* ZnCN2 (zinc cyanamide) (C2), Zr at the Zn position, on 1 of 8 sublattice sites: PBEsol (remark: doubtful: the cell isn't fully relaxed) substitution energy E_sub -0.62 eV